DFT results

Ni2LaSbC (No. 63) / HSE06 / formation energy per atom: -0.33 eV atom⁻¹
RbInS2 (R-3m) / RPA@r2SCAN / formation energy per atom: -1.18 eV atom⁻¹
IrRu4Ti3 (No. 166) / rev-vdW-DF2 (remark: doubtful: it includes the strain energy of another functional's geometry) / formation energy per atom: -0.47 eV atom⁻¹
GaLiSeS (No. 24) / SevenNet-l3i5 (machine-learned potential) / formation energy per atom: -0.97 eV atom⁻¹
BaLiIn3 (I-4m2) / r2SCAN / formation energy per atom: -0.51 eV atom⁻¹
Sn2Si2CGe3 (No. 38) / HSE06 / formation energy per atom: 0.42 eV atom⁻¹
Pt4Nb3Ta (No. 42) / r2SCAN / formation energy per atom: -0.69 eV atom⁻¹
Al2In2Sc3N7 (No. 166) / optB88-vdW (remark: doubtful: it includes the strain energy of another functional's geometry) / formation energy per atom: -1.23 eV atom⁻¹